First-principles data

We ran r2SCAN+rVV10 on Re single atom + 21.8° 5/7 tilt GB (N-N bonds) in free-standing h-BN monolayer (at the transition state for passing through) (remark: the saddle is unconfirmed) and found that its atom height above the monolayer mid-plane is 2.32 Å, its Bader effective charge of Re, positive for electron loss is 0.28 e, its Hirshfeld magnetic moment of Re is 3.17 Bohr magnetons, its spin moment of the whole cell (N↑ − N↓) is 3 Bohr magnetons, its nearest-neighbor Re–N distance is 1.92 Å and its energy penalty for distorting the sheet is 1.52 eV.